| Crystal | Space group | System | Theory | Remark | Result | observed |
|---|---|---|---|---|---|---|
| AlB2-type ZrB2 | - | Sb on the Zr site, doped with 6.25% antimony | HSE | - | electronic density of states near the Fermi level (within about 0.4 eV) 0.092 states/eV per atom | - |
| Cd3Hg4ZnTe8 | Pm | - | r²SCAN | - | calculated HOMO-LUMO energy gap ΔE_HL 0.188 eV | - |
| AgAlS2 | P3m1 | Sn on the S site (4-fold site), 1/18 substitution | HSE | doubtful: the run may have ended in a false, metastable or unconverged electronic or spin state | calculated max. energy gap near E_F 0.665 eV; calculated HOMO-LUMO energy gap ΔE_HL 0.000 eV; net spin magnetization integrated over the cell 0.250 μ_B; max. atomic spin moment m_s 0.064 μ_B | undoped AgAlS2 (chalcopyrite, I-42d): band gap = 3.13 eV |
| Ti3NbGe5Si3 | P2 | neutral Ge-site vacancy (next to 5 Ge, 2 Nb and 3 Ti), 36-atom cell, chemical potentials of the pure elements | WC | doubtful: it includes the strain energy of another functional's geometry | ΔE_f 1.81 eV | - |
| Zr2AlC | R-3m | (11-20) surface, 4.9 Å film | r2SCAN+SOC | doubtful: it includes the strain energy of another functional's geometry | surface energy σ 2.22 J/m2 | - |
| Fe2CoPdNi2 | - | (100) film, about 11 Å thick (on the ordered crystal's own axes), with Ir for the outermost Ni | GGA-PBEsol | - | electronic density of states near the Fermi level (within about 0.2 eV) 0.990 states/eV per atom; spin polarisation in the vicinity of the Fermi level -46.50 %; max. atomic spin moment m_s 2.996 μ_B | - |
| UNI | P4/nmm | two-dimensional (2D) nanosheet, 1L | r2SCAN+D3(BJ) | - | net magnetic moment μ 0.67 μB per atom | - |
| VNbO4 | I-4m2 | - | LDA | - | electronic density of states near the Fermi level (within about 0.4 eV) 0.538 states/eV per atom; spin polarisation in the vicinity of the Fermi level 88.15 %; max. atomic spin moment m_s 1.651 μ_B | - |
| MgY2Ga2 | P4/mbm | (100) surface plane, slab thickness = 7.3 Å | vdW-DF3-opt2 | doubtful | electronic density of states near the Fermi level (within about 0.2 eV) 1.100 states/eV per atom | - |
| NaNbS6 | Cc | Cl on the S site (site 1 of 6), 1/24 substitution | r2SCAN+D3(BJ)-ATM | doubtful | calculated max. energy gap near E_F 0.894 eV | - |
| VMn2Zn | P4/mmm | (110) surface plane, slab thickness = 6.2 Å | EV93 | doubtful | work function 4.36 eV | - |
| ordered Sc0.6In0.2Ga0.2N | R3m | Cd on the In site, 1/4 substitution | PET-OMat-S (machine-learned potential) | - | substitution energy E_sub 1.17 eV | - |
| Ti3AlC | R-3m | Cl on the C site, 1/7 substitution | HSE | - | substitution energy E_sub 3.16 eV | - |
| Hf4Ti4C5 | R3m | Cl on the C site (site 3 of 3), 1/10 substitution | TM | doubtful: it includes the strain energy of another functional's geometry | substitution energy E_sub 0.53 eV | - |
| MgCd2Hg2S5 | Imm2 | - | HSEsol | - | calculated direct band gap 1.417 eV; directional harmonic mean hole mass ⟨1/m_h*⟩⁻¹ 0.386 m_e | - |
| Ba2SrS3 | P-3m1 | Ca on the Ba site, 1/18 substitution | vdW-DF2 | - | calculated max. energy gap near E_F 2.272 eV; calculated HOMO-LUMO energy gap ΔE_HL 2.272 eV | - |
| Pb5Sn2Se2Te5 | Cm | Ga substituting for Sn (next to 3 Se and 3 Te), 1 in 6 | GGA-PBEsol | - | substitution energy E_sub 0.65 eV | - |
| VPt3Te8 | P-3m1 | Ta on the Pt site (site 2 of 2), 1/9 substitution | PET-OMat-S (machine-learned potential) | doubtful: it includes the strain energy of another functional's geometry | substitution energy E_sub 1.40 eV | - |
| Mo2Si | P-31m | - | GGA-PBEsol | - | electronic density of states near the Fermi level (within about 0.4 eV) 0.522 states/eV per atom | - |
| CaMgLa2 | P4/mmm | (110) surface plane, slab thickness = 8.5 Å | r2SCAN+D3(BJ)-ATM | - | calculated bandgap energy 0.00 eV | - |
| In3AsS3 | Cm | (010) surface, 8.1 Å film | HSE | - | ⟨d_NN⟩ 2.441 angstrom; z_max − z_min of the slab's atomic positions 7.677 angstrom; shortest interatomic distance d_min 2.368 angstrom | - |
| pyrite-type FeTe2 | - | (001) surface plane, slab thickness = 12.4 Å | r²SCAN | - | surface energy σ 0.75 J/m2 | - |
| IrGe4 | P3_121 | Sc on the Ir site, 1/6 substitution | HSE | doubtful: it includes the strain energy of another functional's geometry | substitution energy E_sub 2.42 eV | - |
| Sb2TeSeBr2 | Pm | - | HSE06+D3 | - | G_H 10.37 GPa; isotropic Young's modulus in the Voigt–Reuss–Hill (VRH) scheme 26.05 GPa; ΔH_mix relative to SbTeBr (P3m1) and SbSeBr (P3m1) 3.050 meV per atom; Poisson's ratio (Voigt–Reuss–Hill average) 0.257 | - |
| Pd7In3 | C2/m | - | GGA-PBEsol | - | min. optical phonon freq. at Γ (imag. as negative) 67.84 cm⁻¹ | - |
| Y2SSe2 | Immm | - | LDA | - | directional harmonic mean hole mass ⟨1/m_h*⟩⁻¹ 0.362 m_e | - |
| Rb2SeCl6 | Fm-3m | neutral Rb-site vacancy, 36-atom supercell | r2SCAN+rVV10 | - | net spin magnetization integrated over the cell 1 μ_B; max. atomic spin moment m_s 0.038 μ_B | - |
| RbTe | P-62m | - | HSE | - | E_f -0.96 eV atom⁻¹ | - |
| InAlTe3 | R3m | - | r2SCAN+D3(BJ) | - | E_f -0.38 eV atom⁻¹ | - |
| CoGa2 | Cmcm | (001) surface plane, slab thickness = 12.1 Å | HISS | - | calculated bandgap energy 0.00 eV | - |
| MgYPd | Pnma | (001) surface plane, slab thickness = 8.6 Å | HSE | - | calculated bandgap energy 0.00 eV | - |
| Cu3Al5 | C2/m | (100) surface, 4.6 Å film | EAM (force field) | - | surface energy σ 1.20 J/m2 | - |